transition-state theory on r2SCAN+rVV10 gives the reaction Ta-O + NH3 → Ta-NH2 + H-O of one molecule with one Ta-O bond in Ta2O5 with an amorphous structure (attack on Ta bonded to 6 O, cleaving one typical 2.13 Å bond to O that links 3 Ta, at 98° and 147° to that bond) (remark: not checked against measurements; a learned potential made the glass; the search is unsure in glasses with a metal; rough, as the saddle's unstable mode wasn't resolved; the attacked bond doesn't fully break; no tunnelling or back reaction) a log10 of the rate constant in s⁻¹ from the pre-reaction complex at 400 °C of 2.6, a log10 of the reaction rate per bond in s⁻¹ at 400 °C, in equilibrium with the gas at 1 bar of -8.0, a log10 of the rate constant in s⁻¹ from the pre-reaction complex at 900 °C of 7.1 and a log10 of the reaction rate per bond in s⁻¹ at 900 °C, in equilibrium with the gas at 1 bar of -2.7. r2SCAN+rVV10 gives a vacancy of S beside a vacancy of S in the same plane in free-standing monolayer WSSe (Janus 2H) a most stable charge state for E_F at midgap of 0.00 e. HSE06 hybrid DFT gives Mg2Ir5SiB2 [#127] (r2SCAN-relaxed structure) an average carrier speed at the Fermi level of 9.60 ×10⁵ m/s. r2SCAN ΔSCF on r2SCAN+rVV10 geometries predicts that a Si atom (in C8H11O2Si; bonded to 2 O and C, and to N of the surface) of the adsorbed product of the step N-H* + SiPh(OMe)3 → N-SiPh(OMe)2* + MeOH on β-Si3N4 (0001) facet functionalized with NH2 at 6.0/nm² and NH at 6.0/nm² (adsorption density 0.67 nm⁻²) (remark: its lab check passed, but had no case like this; the product may have lower forms) has an E_B(Si 2p3/2) (adsorbate-free surface E_vac = 0, calibrated to one experimental line) of 105.68 eV, a Si 2p3/2 CLS relative to the substrate component of 1.01 eV, an initial-state part of BE(Si 2p3/2) − BE(substrate Si 2p3/2) of 0.48 eV and a final-state contribution to the Si 2p3/2 core-level shift relative to the substrate peak of 0.53 eV. ωB97X-D3(BJ) predicts that the product complex for the gas-phase ligand-exchange reaction TaCl5 + Al(C2H5)3 → Ta(C2H5)Cl4 + Al(C2H5)2Cl (multiplicity: singlet) has a Ta-Cl bond length (bond that breaks during the reaction) of 2.57 Å, a Mayer bond index of the Ta-Cl bond that the reaction cleaves of 0.56, an Al-C bond length (bond that breaks during the reaction) of 3.63 Å, a Mayer bond index of the Al-C bond that the reaction cleaves of 0.00, a separation of the tantalum and carbon atoms between which the reaction forms a bond of 2.16 Å and a Mayer bond order for the tantalum–carbon bond established in the course of the reaction of 1.11. r2SCAN+rVV10 gives an O atom (bonded to C and Al) of intact adsorbed Al(OiPr)3 on silanol-terminated SiO2 (α-cristobalite, (101) face) with 4.9 single ≡Si–OH sites per nm² (adsorption density 0.61 nm⁻²) an O–C bond length of 1.41 Å, an O–Al bond length of 1.70 Å and a height relative to the topmost heavy atom of the surface before adsorption of 2.8 Å. DD-PBE0 on HSE06 geometries gives a vacancy on the Zn sublattice neighboring a Ga-on-Zn antisite in InGaZnO4 [#10] (Ga and Zn ordered in rows, charge 0, spin 1/2, about Cs symmetry, nucleus: In with 6 O at 2.14 to 2.22 Å, 3.98 Å from the atom with the most spin) (remark: this charge is never the stable one) a NQCC of ¹¹⁵In of 155 MHz and an integrated spin magnetization in the atom's Voronoi volume of 0.000 electrons. HSE06+rVV10 on r2SCAN+rVV10 geometries predicts that one Cu atom on free-standing single-layer 1H-MoS2 with 2 S vacancies at nearest separation across the two faces, at +2% (tensile) biaxial strain (adsorption configuration, supercell of 79 atoms excluding the adatom) has an absolute HOMO level on the vacuum scale, atom side of -5.77 eV and a LUMO energy relative to the vacuum level on the atom's side of -4.69 eV. optB88-vdW//rev-vdW-DF2 gives the reaction CH2NH(a) → CHNH(a) + H(a) on δ-Ni2Si(100), Ni termination, b < a < c axis convention (remark: the same calculation in rev-vdW-DF2 missed its lab check) a forward barrier E_a,fwd, referenced to the adsorbed reactant of 0.54 eV and an E_TS − E(gas-phase reactant) of -0.95 eV. r2SCAN meta-GGA predicts that Sc-doped m-HfO2 (P21/c), 6.25 cat% Sc, with 1.56% compensating O vacancies (fully relaxed Hf30Sc2O63 supercell, one special quasi-random structure) (remark: not checked against measurements) has a ⟨ε_∞⟩ of 4.51. TASK on r2SCAN geometries predicts that 4H-SiC (P63mc) with Ga on 2.08% of the Si sites (1.0×10²¹ cm⁻³) (periodic array of neutral dopants, site beside 4 C (hexagonal), at the undoped r2SCAN lattice, site symmetry 3m, no spin-orbit coupling) (remark: not checked against measurements; another form is close in energy, and other methods may prefer it) has a ΔE_VBM (doped minus undoped, host cores aligned) of 0.093 eV, an unfolded spectral weight of the valence band maximum of 92 %, a percentage contribution of gallium to the valence band maximum (VBM) of 2.7 %, a CBM shift upon doping, with host-core alignment of 0.081 eV, an unfolded weight at the conduction band edge E_c of 99 % and a Ga character of the CBM of 0.8 %. r2SCAN+rVV10 predicts that initially clean AlN(10-10) with 6.5 adsorbed HBr molecules per nm² (0.93 nm² surface cell) has a modification-induced vacuum level shift, measured against the potential deep inside the slab of 2.12 eV. r2SCAN+rVV10 predicts that a free-standing (100) film of 6 cation layers cut from polar orthorhombic (Pca21) HfO2 (polar axis c, bare) (remark: not checked against measurements) has a γ_surf (mean of both faces) of 2.0 J m⁻², a ΔE vs. bulk monoclinic (P21/c) of 566.9 meV per cation, a bulk energy of the parent phase with respect to monoclinic P21/c bulk of 44.8 meV per cation and an unsigned vacuum potential jump ΔV_vac between opposite faces of 0.00 eV. DFT-LDA gives tetragonal P42/nmc HfO2 with Sr substituting 3.12% of the cation sites and charge-compensating vacancies on 1.56% of the O sites (epitaxial constraint: polar phase (001), biaxial strain -3%, orientation of lowest energy for this phase, 1 SQS, Hf31SrO63) (remark: not checked against measurements; the tetragonal cell is distorted, and is tetragonal only on average) a ⟨ε_∞⟩ of 5.13. r2SCAN+rVV10//rev-vdW-DF2 gives the reaction SiH4* + Br* → SiH3* + HBr* on Si-terminated ZrSi2(021) (axes c < a < b) (remark: not checked against measurements) an energy of reaction with all species adsorbed separately of 0.70 eV. r2SCAN-D4//ωB97X-D3(BJ) gives gaseous SiMe(NC4H8) (name: methyl(pyrrolidino)silicon) (remark: not checked against measurements; more diffuse functions might bind the anion more; the ion is at best metastable) an adiabatic electron affinity (AEA) of 0.07 eV and an anion vertical detachment energy of 0.39 eV.